First-principles data

[r2SCAN meta-GGA] Mn-Pd compound MnPd3 (R-3m, #166): net moment = 1.21 μB/atom
[DFT-LDA] A15 Mo3Al: volume = 14.6 Å³/atom
[r2SCAN meta-GGA] Cs2Sr2PAs (P4mm, #99): lattice constant a = 5.425 Å, lattice constant c = 8.229 Å, density = 3.749 g/cm³, mean distance to the nearest neighbour = 3.256 Å
[HSE06 hybrid DFT] Ba-Sr-Cu-Zn compound BaSrCu2Zn2 (P-3m1, #164): bulk modulus = 33 GPa
[HSE06 hybrid DFT] Zr-Ta compound ZrTa (P4/nmm, #129): volume = 20.6 Å³/atom
[MACE-MPA-0 (machine-learned potential)] NaCuC2 (P4/mmm): shear modulus (Hill average) = 22.21 GPa, Young's modulus (Hill average) = 56.55 GPa, elastic constant C11 = 42.27 GPa, elastic constant C12 = 7.38 GPa, elastic constant C13 = 8.33 GPa, elastic constant C33 = 398.5 GPa
[PET-MAD-S 1.6 (machine-learned potential)] Al4AsSb3 (Amm2): elastic Debye temperature = 291.9 K
[r2SCAN meta-GGA] Mg9InSi2 (P4/mmm): density of states within about 0.4 eV of the Fermi level = 0.340 states/eV per atom
[DFT-LDA] barium palladium oxide Ba2PdO4 (Cmmm, #65): energy of formation = -1.94 eV/atom
[MS0] Sc-Pt-Ag compound Sc4PtAg3 (P4/mmm, #123): volume = 19.3 Å³/atom
[r2SCAN+D3(BJ)-ATM] lithium mercury bromide Li2HgBr4 (P-42m, #111): volume = 28.3 Å³/atom
[DFT (PBEsol)] Sc3As2Bi (P-3m1): density = 6.284 g/cm³, mean distance to the nearest neighbour = 2.738 Å, lattice constant a = 3.886 Å, lattice constant c = 9.973 Å, mean distance from the Sc site to its 6 nearest neighbours = 2.798 Å
[HSE06 hybrid DFT] silver sodium tin bromide AgNaSn2Br6 (R3, #146): calculated band gap = 3.43 eV
[PET-MAD-S 1.6 (machine-learned potential)] LaRh2B2O (I4/mmm, #139), applied [110]–[001] shear of +3%: lowest optical phonon at the zone centre (negative if imaginary) = 99.99 cm⁻¹
[DFT (PBEsol)] zirconium vanadium boride ZrVB4 (P6/mmm, #191): volume = 8.8 Å³/atom
[DFT-LDA] lead aluminate (P6_322, #182): calculated smallest direct gap = 3.204 eV
[DFT (PBEsol)] AgCuCdSnS4 (I-4, #82): bulk modulus = 68 GPa
[PET-OMat-S (machine-learned potential)] yttrium scandium gallium nitride Y2Sc2GaN5 (Immm, #71): energy of formation = -1.40 eV/atom
[r2SCAN meta-GGA] Si2MoVN4 (P3m1, #156): density = 5.121 g/cm³, mean distance to the nearest neighbour = 1.952 Å, lattice constant a = 2.810 Å, lattice constant c = 12.29 Å, mean distance from the Si site to its 6 nearest neighbours = 2.155 Å
[HISS] SrCaNCl (R3m, #160): calculated band gap = 3.60 eV
[vdW-DF3-opt2] magnesium cadmium zinc oxide Mg2CdZnO4 (P-4m2, #115), P = 6 GPa: calculated band gap = 1.40 eV
[MACE-MPA-0 (machine-learned potential)] ZrTiMo (I4mm): volume = 18.6 Å³/atom
[HISS] Ti-Au compound TiAu5 (Cmmm, #65): calculated band gap = 0.00 eV
[DFT (PBEsol)] NaTl4Br3I2 (C2/m, #12): hole mass (harmonic mean over directions) = 0.896 m_e, shear modulus (Hill average) = 6.45 GPa, Young's modulus (Hill average) = 17.05 GPa, Poisson's ratio (Hill average) = 0.321, longitudinal speed of sound in a polycrystal = 1.998 km/s